Calculated properties

## an O vacancy near the interface of amorphous Al2O3 on amorphous SiO2, 0.5 Å into the amorphous Al2O3 from interface 2, at a site bonded to 3 Al
HISS results
remark: one site in one model; includes a wider rearrangement of the stack; not converged with the cell's size; a lower structure may be missing; the same calculation in HSE06 missed its lab check
transition level above valence band of amorphous Al2O3 (+2/0): 4.11 eV

## InGaZnO$_4$ (indium gallium zinc oxide) [P2/m], sulfur replacing oxygen (SO), Ga and Zn ordered in rows, charge +3, spin 1/2, on the O site with 3 In and 1 Zn at a mean 2.12 Å, about C1 symmetry, nucleus: In with 6 O at 2.14 to 2.23 Å, 4.22 Å from the atom with the most spin
HSE06 results
remark: this charge is never the stable one
quadrupole coupling eQVzz/h of ¹¹⁵In: 181 MHz
field-gradient asymmetry η: 0.56
net spin on the atom (in its Voronoi cell): 0.007 electrons
net p spin on the atom (in its PAW sphere): 0.004 electrons
net d spin on the atom (in its PAW sphere): 0.005 electrons

## O$_3$ adsorbed on the fluorinated wurtzite ZnO(10$\bar{1}$0) surface with a surface F density of 11.9 nm⁻², adsorbed as the whole molecule, 0.75 per square nanometre
RPBE-D3//r²SCAN+rVV10 results
remark: not checked against measurements; the surface is metastable, as it has a lower form
adsorption energy (negative if bound): -0.22 eV

## single Ag atom on S-deficient freestanding monolayer 1T-HfS$_2$, with a closest pair of S atoms removed from the top and bottom surfaces, at the relaxed adatom position
r²SCAN+rVV10 results
remark: this method missed its lab check
distance from the sheet's mid-plane: 1.74 Å

## GaN (gallium mononitride), iron replacing gallium (FeGa), lowest formation energy configuration for each q
DD-r²SCAN results
remark: not checked against measurements
relaxation volume (charge 0): 1.1 Å³
slope of the formation energy with tensile biaxial strain in the (001) plane (charge 0): -27 meV/%
slope of the formation energy with tensile strain under uniaxial stress along [100] (charge 0): -9 meV/%

## dissociation of aqueous [ZrF(OH)$_3$(H$_2$O)$_2$] into H⁺ and [ZrF(OH)$_4$(H$_2$O)]⁻
ωB97M-V/SMD//B3LYP-D4 with no outer waters and a literature proton hydration energy results
remark: this method missed its lab check; the method's mean absolute error on like measurements is 4.1 log units
pKa at 25 °C: 7.4
standard Gibbs energy of reaction at 25 °C: 42.4 kJ/mol

## reaction Mo((CH3)3CN)2(N(CH3)2)2(g) + 6 O2(g) → Mo(s) + 12 CO(g) + 15 H2(g) + 2 N2(g)
optB88-vdW//rev-vdW-DF2 results
remark: this method missed its lab check, putting depositions too far uphill
electronic reaction energy: -4.07 eV
reaction free energy with each gas at 1 bar (200 °C): -22.05 eV
reaction free energy with each gas at 1 bar (300 °C): -25.05 eV
reaction free energy with each gas at 1 bar (400 °C): -28.07 eV

## a-In–Ga–Zn–O with cation ratio In:Ga:Zn = 5:1:6, O atom (bonded to 4 In at 2.10 to 2.60 Å), defect-free, melt-quenched sample 1
HSE06 on r²SCAN geometries results
remark: such values missed their lab check; a learned potential made the glass
quadrupole coupling C_Q of ¹⁷O: 3.74 MHz

## a shorted capacitor of polar (Pca21) Hf0.5Zr0.5O2 (111) between Ru(0001) electrodes, 6 cation planes thick, ordered alloy, hcp Ru strained to fit the film, abrupt single-domain model, polarization counted from cubic fluorite, with 1 O removed for each outermost cation at its top interface, polarized away from the top interface
PBEsol with a finer k-mesh on r²SCAN+rVV10 geometries results
remark: the same calculation in HSE06 missed its lab check
electron barrier (interface that the polarization points away from): 1.34 eV
electron barrier (interface that the polarization points toward): 1.69 eV
hole barrier (interface that the polarization points away from): 2.68 eV
hole barrier (interface that the polarization points toward): 2.33 eV

## freestanding HfO$_2$ membrane with (010) faces and 6 cation layers, derived from the monoclinic P21/c polymorph, in-plane lattice constants optimized, areas taken before relaxation, unpassivated
PBEsol on r²SCAN+rVV10 geometries results
remark: not checked against measurements
surface energy (mean of both faces): 1.43 J/m²
energy relative to the bulk monoclinic (P21/c) phase: 392.2 meV per cation
magnitude of the difference between its faces' vacuum levels: 0.00 eV

## La_Al at the 180° (10$\bar{1}$0) domain wall in wurtzite AlN, zigzag inversion domain wall IDB*, defect charge 0, one defect in every 93 Å² of wall plane
LDA on r²SCAN+rVV10 geometries results
remark: not checked against measurements; a deeper place may be missing
binding energy to the wall (positive if they attract): 0.044 eV

## polar orthorhombic ZrO$_2$ doped with 12.5% Ce (cation-site basis), dopant-ordered by filling adjacent cation planes perpendicular to the Pca2_1 c axis in turn, zero stress, Zr$_{28}$Ce$_4$O$_{64}$ supercell, single domain, axis 1 ∥ long axis, axis 3 ∥ P (fluorite reference)
LDA results
remark: not checked against measurements
piezoelectric constant e33: -1.93 C/m²
piezoelectric constant e31: -0.61 C/m²
piezoelectric constant e32: -1.84 C/m²
piezoelectric constant e15: 0.00 C/m²
piezoelectric constant e24: 0.78 C/m²

## LaCl$_3$ bulk [P63/m], etch reaction LaCl3(s) + 2 CO(g) → LaCl3(CO)2(g)
r²SCAN+rVV10 results
overall reaction energy per atom removed: 2.55 eV

## YAl3N4 [Cm], W on Al's site, an ordered alloy, on the 2a site with 4 N neighbours at a mean 1.96 Å
r²SCAN with HSE06 band edges results
highest stable charge: 3 e
lowest stable charge: -1 e

## a-In–Ga–Zn–O with cation ratio In:Ga:Zn = 1:1:2, O atom (of a hydroxyl; neighbours Zn at 2.13 Å (which has 4 O), In at 2.17 Å (5 O), In at 2.39 Å (5 O); H at 1.018 Å; 1.02 Å from the defect) at interstitial H (charge +1; as a hydroxyl; nearest metals In at 2.5 Å, Zn at 2.5 Å, In at 2.7 Å, In at 2.7 Å and Zn at 2.7 Å), smeared by 1 eV, energy axis anchored to the peak position measured for ZnO
LAK with a full core hole on r²SCAN geometries results
remark: not checked against measurements; a learned potential made the glass
peak cross-section of the O K-edge absorption (1st of 3 peaks): 1.03 Mb
peak cross-section of the O K-edge absorption (2nd of 3 peaks): 1.31 Mb
peak cross-section of the O K-edge absorption (3rd of 3 peaks): 0.38 Mb

## Si (elemental silicon), substitutional indium impurity neighboring the fluorine interstitial (In$_{Si}$–F$_{i}$), net charge 0, C1 with pseudo-Cs symmetry
r2SCAN results
bond length F-Si (at the defect, 64-site cell, one k-point): 1.655 Å
net spin moment: 0 μB

## isolated system of one neutral technetium atom and one neutral tantalum atom, lowest-energy electronic solution found, vs. two non-interacting atoms
scalar-relativistic Hartree-Fock results
remark: not checked against measurements; lacks spin-orbit coupling, which matters here
interaction energy (1.8 Å apart): 3.622 eV
interaction energy (2 Å apart): 1.290 eV

## H at the (11-22)[1-100] symmetric tilt grain boundary in hcp Ru, most stable site, one solute atom per 0.95 nm²
r2SCAN results
shortest H-Ru distance from the solute: 1.89 Å
Bader charge of the H solute: -0.19 e
Voronoi volume of the H solute: 8.2 Å³

## 2H-WSe2 [P63/mmc], vacancy of W next to a vacancy of W, 2H polytype, at the measured lattice, charge 0, atom: Se with 2 W at 2.47 to 2.54 Å, 2.5 Å from the defect
PBEsol ΔSCF on r²SCAN geometries results
remark: such values missed their lab check, which had only other elements
core-level Se 3d binding-energy shift (relative to the perfect crystal): -0.97 eV

## rutile titanium(IV) oxide, ruthenium interstitial (Ru$_{i}$), μ$_i$ = μ$_i$(pure element) for every species
HSE06 results
remark: a lower state may be missing; a hybrid suits this metal reservoir poorly; not checked against measurements
formation energy with Fermi level in mid gap: -0.48 eV
most stable charge with Fermi level in mid gap: 4 e
formation energy with Fermi level at valence band top (charge +5): -8.62 eV
formation energy with Fermi level at valence band top (charge +4): -7.30 eV
formation energy with Fermi level at valence band top (charge +3): -5.44 eV
formation energy with Fermi level at valence band top (charge +2): -3.43 eV

## an isolated pair of neutral Be and Kr atoms, lowest electronic state found, relative to the separate atoms
scalar-relativistic LDA results
remark: not checked against measurements
interaction energy (0.35 Å apart): 895.7 eV
interaction energy (0.4 Å apart): 650.5 eV
interaction energy (0.45 Å apart): 476.7 eV
interaction energy (0.5 Å apart): 355.0 eV
interaction energy (0.6 Å apart): 208.8 eV
interaction energy (0.7 Å apart): 132.0 eV

## gaseous Mo(CO)3, name: tricarbonylmolybdenum
ωB97M-V//ωB97X-D3(BJ) results
remark: not checked against measurements
vertical electron affinity: 1.03 eV
adiabatic electron affinity: 1.08 eV
anion vertical detachment energy: 1.12 eV

## SiBr3CH3 adsorbed on Si-terminated TiSi(210) (axes b < c < a)
rev-vdW-DF2 results
remark: this method missed its lab check
adsorption energy (negative if bound): -0.77 eV
formation energy (against CH4(g), SiH4(g), HBr(g) and H2(g)): -3.02 eV

## diamond-cubic Ge [Fd-3m], Hg on Ge's site, net spin 1 μB at charge -1 and 0 μB at charge -2
HSE06 results
remark: such energies were too low in their lab check
vertical emission energy if radiative (electron capture at charge -1): 0.41 eV
vertical photoionization energy (electron release from charge -2): 0.51 eV
vertical emission energy if radiative (hole capture at charge -2): 0.28 eV
vertical photoionization energy (hole release from charge -1): 0.38 eV